When CN4Nb3Ta2 (I4/mmm) is calculated with GGA-PBEsol, the compression modulus is 331 GPa.
When CNb2S2 (R-3m) is calculated with rev-vdW-DF2, the DOS within ~0.4 eV of EF is 0.303 states/eV per atom.